First-principles data

amorphous InGaZnO$_{4}$ (a-InGaZnO$_{4}$), Ga atom (bonded to 4 O; 2.65 Å from the defect) at an O vacancy (charge 0; the missing O was bonded to 1 In, 1 Ga and 1 Zn; nearest metals Zn at 1.7 Å, Ga at 1.7 Å, In at 2.5 Å, Ga at 2.6 Å and In at 2.9 Å); r2SCAN (remark: not checked against measurements; a learned potential made the glass; includes a lasting rearrangement of the glass; with the core hole its sign may differ); initial-state chemical shift of the Ga 1s binding energy from its mean in the defect-free film 0.18 eV; Ga 1s binding energy shift without final-state effects, relative to the same atom in the absence of the defect 0.10 eV